Calculated properties

At the DFT-PBEsol level, B2 Cd1 O4 (space group I4/m) shows a ΔEf of -2.0 eV atom⁻¹.